First-principles data

crystal  space group  system  functional  remark  result
ZrTi2VSi4  #47  -  r2SCAN+D3(BJ)-ATM  -  enthalpy of formation -0.47 eV atom⁻¹
HfTi3O8  C2/m  +1% biaxial strain in the (100) plane  GFN1-xTB (tight binding)  -  E_strain 1.450 meV/atom; mean in-plane normal stress in the tension-positive convention 2.396 GPa
PbGe2Te2Se  P1  -  LDA  doubtful  harmonic average of the effective mass of holes over crystal directions 0.196 m₀
NbCrP8  C2  -  PET-OMat-S (machine-learned potential)  -  cell volume per atom 16.2 Å^3/atom
ZnInAlO4  #74  -  MACE-MPA-0+D3(BJ) (machine-learned potential)  -  enthalpy of formation -2.21 eV atom⁻¹
Co4SiGe3  R3  -  PET-OMat-S (machine-learned potential)  -  c44 70.96 GPa
Li2FeO2  P-3m1  -  MACE-MPA-0 (machine-learned potential)  -  lowest q = 0 optical phonon frequency ν_opt (minus sign if imaginary) 184.3 1/cm
L12 CuPt3  -  -  EAM (force field)  -  cell volume per atom 13.9 Å^3/atom
ordered ZnS0.25Se0.75  #25  -  rev-vdW-DF2  -  lattice parameter a 3.616 Å; lattice parameter b 3.633 Å; lattice parameter c 12.66 Å; crystallographic density D_x 5.298 g/cm^3; ⟨d_NN⟩ 2.511 Å
CoO2  -  sheet, +0.8% uniaxial strain in its plane, at right angles to a shortest lattice vector  LDA  -  calculated band gap 0.00 eV
PdNi3Si6  #166  -  PBE  -  maximum local spin moment 0.000 Bohr magnetons
InGa2BN4  #156  -  r2SCAN  -  cell volume per atom 11.0 Å^3/atom